(C4N2S6F4)(AsF6)2 (space group P-1) by HSE06 -> calculated lowest direct bandgap 1.23 eV, calculated band gap including spin-orbit coupling 1.23 eV